Simulation summary

Li2BeSiC2 (I-42d) was studied in r²SCAN, where its magnetization M equals 0.00 μB/atom.
WFeSi (F-43m) was studied in r²SCAN, where its atomic volume equals 13.9 A^3/atom.